| Crystal | Symmetry | Case | Theory | Strain energy [meV atom⁻¹] | Uniaxial stress (tension positive) [GPa] |
|---|---|---|---|---|---|
| C54 TiGe2 | Fddd | under uniaxial strain of +1.5% in the [010] direction, other dimensions fixed | MACE-MPA-0 (machine-learned potential) | 2.961 | 3.856 |